{"formula": "trigonal Rb2PtSi2", "sg": "P-3m1, trigonal", "xc": "SevenNet-l3i5+D3(BJ) (machine-learned potential)", "remark": "without LO-TO splitting", "highest-frequency Γ mode without LO–TO splitting [cm⁻¹]": 631}
{"formula": "body-centered cubic Rb", "xc": "r²SCAN", "total EPC strength λ": 0.097, "electron mean free path at 300 K [nm]": 53.44}
{"formula": "trigonal ordered Cd0.5Mg0.5Se", "sg": "P3m1, trigonal", "xc": "PBEsol", "C33 [GPa]": 75.72, "C44 [GPa]": 12.63, "νH": 0.368, "polycrystalline longitudinal elastic wave velocity vl [km/s]": 3.916, "aggregate shear-wave velocity VS [km/s]": 1.791, "Debye temperature from elastic wave velocities [K]": 199.8}
{"formula": "GaAlSb2", "sg": "P-4m2", "xc": "PBEsol", "theoretical bandgap [eV]": 0.4}